[DFT-r2SCAN] Ni5Cu7 (P-3m1): atomic volume = 11.0 A^3/atom
[r2SCAN+rVV10] PbTm₂S₄ (Pnma): atomic volume = 23.5 A^3/atom